First-principles data

Compound, Symmetry, Functional, L* (CIELAB colour), "CIELAB a* (+ red, − green)", CIELAB b*, C*
orthorhombic Pd-Cu-Zn compound Pd5Cu6Zn, "Immm, orthorhombic", r2SCAN, 82, 1, 5, 5
ZrZn2Ge2, Cmcm, r2SCAN, 82, -1, 1, 2